{"formula": "the reaction HCOOH* → CHOH* + O* on Mo(110) precovered with 1.7 (CH3)3CN per nm²", "case": "1.75 nm² cell", "xc": "harmonic transition-state theory on RPBE//rev-vdW-DF2", "remark": "any barrier to entering the layer is left out", "log10 of the reaction probability per collision from the gas (300 °C, if the layer doesn't block it)": -2.6}
{"formula": "the reaction MoBr4* → MoBr3* + Br* on Si-terminated Mo3Si(110) precovered with 3.7 N(CH3)2 per nm²", "case": "1.35 nm² cell", "xc": "harmonic transition-state theory on RPBE//rev-vdW-DF2", "remark": "the layer rearranges into a higher form than its reference, and a lower one may exist; the search may have missed a lower arrangement of the layer; any barrier to entering the layer is left out; may be too fast, as any rise to the separated fragments isn't counted", "log10 of the reaction probability per collision from the gas (300 °C, if the layer doesn't block it)": -17.5}
{"formula": "dissociation of adsorbed N2H4 into 2 adsorbed NH2 on Ir(111) at an acac precoverage of 1.9 nm⁻²", "case": "1.61 nm² cell, acac: acetylacetonate", "xc": "harmonic transition-state theory on optB88-vdW//rev-vdW-DF2", "remark": "the same calculation in rev-vdW-DF2 missed its lab check on clean surfaces' barriers; any barrier to entering the layer is left out", "log10 of the reaction probability per collision from the gas (300 °C, if the layer doesn't block it)": 0.0}
{"formula": "O2(ads) → 2 O(ads) on Ru(0001) with 5.9 preadsorbed Cl atoms per nm²", "case": "1.02 nm² cell", "xc": "harmonic transition-state theory on rev-vdW-DF2", "remark": "this method missed its lab check on clean surfaces' barriers; any barrier to entering the layer is left out", "log10 of the reaction probability per collision from the gas (300 °C, if the layer doesn't block it)": 0.0}